Calculated properties

Pb5S2SeTe2 [I4mm], at 2 GPa | HSE | computed direct gap Eg,dir: 0.688 eV
CrPd2Ag [P4/mmm], at 16 GPa | HSE | electronic DOS in a window of about ±0.2 eV centered on the Fermi energy: 0.404 states/eV per atom | spin polarisation near the Fermi level: 52.06 % | highest spin moment of any atom: 3.683 μB
Ta4Mo3 [I4/mmm] | WC | electronic DOS in a window of about ±0.2 eV centered on the Fermi energy: 0.839 states/eV per atom
CaBeSe2 [I-42d] | HSE | computed direct gap Eg,dir: 3.272 eV